MoO2Se in P4/mmm, at 10 GPa; PBE; calculated band-gap energy: 0.00 eV
B2 cobalt monoaluminide; r2SCAN+rVV10; cell volume per atom: 11.2 Å³/atom